rev-vdW-DF2 predicts that NH2 adsorbed on bare W(110) (coverage 0.88 per nm², intact) (remark: at best metastable, as a reacted form is lower in r2SCAN+rVV10) has a min. d(N–W), adsorbate N to surface W of 2.17 angstrom.